{"formula": "Ag", "sg": "Fm-3m", "case": "(111) surface, 4.7 Å film", "xc": "PBE+D3(BJ)", "surface energy [J/m²]": 1.3, "experiment": "Ag (Fm-3m): mean surface energy 1.14 J/m²"}